monoclinic HfO2 (P21/c), Te on O's site, charge +1, spin 1/2, on the O site with 3 Hf at a mean 2.08 Å, about C1 symmetry, nucleus: O with 4 Hf at 2.08 to 2.33 Å, 2.84 Å from the atom with the most spin
functional: DD-PBE0 on HSE06 geometries
remark: this charge is never the stable one
isotropic ¹⁷O hyperfine coupling a: -9.44 MHz
axial ¹⁷O hyperfine coupling b (A∥ = a + 2b): -2.13 MHz
quadrupole coupling eQVzz/h of ¹⁷O: -1.24 MHz
net spin on the atom (in its Voronoi cell): 0.016 electrons

monoclinic ZrO2 (P21/c), F on O's site next to Ga on Zr's site, charge +1, spin 1/2, on the O site with 3 Zr at a mean 2.09 Å, about C1 symmetry, nucleus: O with 3 Zr at 2.04 to 2.19 Å, 2.8 Å from the atom with the most spin
functional: r2SCAN on HSE06 geometries
remark: a lower, rearranged state exists; in a test radical the isotropic part was over 25% off the all-electron value
isotropic ¹⁷O hyperfine coupling a: -8.48 MHz
axial ¹⁷O hyperfine coupling b (A∥ = a + 2b): -7.53 MHz